Calculated properties

According to DD-r2SCAN, N on the Si site in beta-Si3N4 (spin-polarized, total moment 1 μB at charge state -4 and 0 μB at charge state -5) (remark: one charge is never the lowest (negative U); the same atoms are lower as another defect; an unsure charge correction; such values missed their lab check) has a spectral width of the emission at T = 0 K (h⁺ capture, initial q = -5) of 0.43 eV.
According to DFT-r2SCAN, Ni on Hf's site in monoclinic HfO2 [P21/c] (net spin 1 μB at charge +1 and 2 μB at charge 0) (remark: the same atoms are lower as another defect; the spin is unsure; a lower electronic state was found; such values missed their lab check) has an emission bandwidth at 0 K for electron capture by a center of charge +1 of 0.53 eV.
According to HISS, Nb on Si's site in alpha-quartz SiO2 [P3221] (net spin 0 μB at charge +1 and 1 μB at charge 0) (remark: such values missed their lab check) has a spectral width of the emission at T = 0 K (h⁺ capture, initial q = 0) of 0.67 eV.
According to DFT-r2SCAN, substitutional Ni on the Si site in 4H-SiC (Si(h) site, total magnetization 3 μ_B (q = -1) and 2 μ_B (q = -2)) (remark: such values missed their lab check) has a spectral width of the emission at T = 0 K (h⁺ capture, initial q = -2) of 0.33 eV.
At the DD-r2SCAN level, a Ni–S defect pair (Ni_i–S_Si) in c-Si (net spin moment: 1 μB for charge +1, 0 μB for charge 0, metastable defect configuration for charge +1) (remark: it has rearranged away from the named sites; such values missed their lab check) shows an emission bandwidth at 0 K for electron capture by a center of charge +1 of 0.12 eV and a spectral width of the emission at T = 0 K (h⁺ capture, initial q = 0) of 0.12 eV.